Calculated properties

formula; symmetry; system; theory; remark; result; experiment
Ta3Co3GaSiAs; C2221; -; HSE06; -; calculated band gap 1.34 eV; -
Lu5Bi3S12; P21/m; (001)-oriented surface; r2SCAN+rVV10; -; "semilocal ionisation energy 7.00 eV; semilocal electron affinity 4.89 eV"; -
NiGaSi; F-43m; -; r²SCAN; -; "density 6.26 g/cm³; energy above competing phases 23 meV/atom; cohesive energy 4.41 eV/atom; states at Fermi level 0.30 per eV per atom"; -
β-WC; -; NSP calculation; r²SCAN; -; formation energy 0.32 eV per atom; WC (α, P-6m2): formation enthalpy -9.67 kcal/mol, or -0.21 eV/atom (298.15 K)
Hf5RhGa2; I4/mcm; neutral gallium vacancy; r²SCAN; -; change of the net moment by a vacancy 2.29 μB; -
Zr13Nb6C18O2; R-3m; (0001) surface; r²SCAN; -; work function 5.32 eV; -
K2Ba(VO)2(P2O7)2; Cm; -; r2SCAN+U; the magnetic order is undecided; net magnetic moment 0.00 μB per atom; -
GdB2C2; P4/mbm; -; r²SCAN; -; "density 6.44 g/cm³; energy above competing phases -68 meV/atom; cohesive energy 6.84 eV/atom; states at Fermi level 0.18 per eV per atom"; -
Ta4Rh13Pt3; P4/mmm; -; r²SCAN; -; net magnetic moment 0.00 μB per atom; -
SrCu11Cd6AlGe5Te24; P1; -; r²SCAN; -; net magnetic moment 0.00 μB per atom; -
MnZr3Se7; P-3; -; r2SCAN+rVV10; -; formation energy -1.44 eV per atom; -
Li2MgSiTe3Se; Cm; -; r2SCAN+rVV10; -; "shear modulus 13 GPa; Young's modulus 35 GPa"; -
Bi23MoAs8Se24; Cm; -; r2SCAN+rVV10; -; volume 29.2 Å³ per atom; -
Ba4Pt2HfTiO12; R3m; -; r2SCAN+rVV10; -; "density 7.97 g/cm³; energy above competing phases -4 meV/atom; cohesive energy 6.04 eV/atom"; -
Ni7Pt; Fm-3m; (111)-oriented surface; r²SCAN; -; "adsorption energy of H2O by r2SCAN -0.49 eV; adsorption energy of NH3 by r2SCAN -0.95 eV; adsorption energy of H2O less that of NH3 by r2SCAN 0.46 eV"; -
Tm16SbTe26; C2; -; r2SCAN+rVV10; -; volume 33.3 Å³ per atom; -
Sr4GeTe2; I-42d; -; r2SCAN+rVV10; -; volume 33.9 Å³ per atom; -
Ir2Al2Si; P-3m1; -; r²SCAN; -; formation energy -0.80 eV per atom; -
Cd4(BH4)I7; P3m1; (10-10)-oriented surface; r2SCAN+rVV10; perhaps lowered by a distortion; surface energy 0.23 J/m²; -
Au2Nb4N3; R-3m; -; revTPSS; -; volume 13.0 Å³ per atom; -
In2Ti8N7; P-6m2; -; LDA; -; formation energy -1.77 eV per atom; -
GeSeS; C2/c; -; r2SCAN+D4; -; "shear modulus 10 GPa; Young's modulus 24 GPa"; -
Ac2MgGeO6; R-3; -; HSE06; -; volume 12.2 Å³ per atom; -
Mg5MnO6; C2/m; (131) surface; r2SCAN+U; -; surface energy 1.01 J/m²; -